DFT results

compound & space group & method & remark & result \\
\hline
LaAsP$_4$ & P2$_1$/m & r²SCAN+SOC & The undoped crystal's own electrons and holes change the coefficient by 10 μV/K or more up to 10¹⁸ per cm³ at 300 K, up to 10¹⁹ at 600 K and up to 10²⁰ at 900 K, and the second set's often at heavier doping and lower temperature too. Those values, of which some even have their sign reversed, hang on the gap, and on giving electrons and holes the same relaxation time. r2SCAN usually makes a gap too narrow. HSE06 gives these bands a gap of 0.63 eV & σ/τ (undoped, 300 K) 0.010 ×10¹⁸ per Ω m s; σ/τ (undoped, 600 K) 0.42 ×10¹⁸ per Ω m s; σ/τ (undoped, 900 K) 1.8 ×10¹⁸ per Ω m s \\
Ca$_3$PbH$_2$ & Cmcm & HSE06+SOC & - & undoped electrical conductivity over relaxation time along the c axis at room temperature 0.013 ×10¹⁸ per Ω m s; undoped electrical conductivity over relaxation time along the c axis at 600 K 0.43 ×10¹⁸ per Ω m s; undoped electrical conductivity over relaxation time along the c axis at 900 K 1.9 ×10¹⁸ per Ω m s \\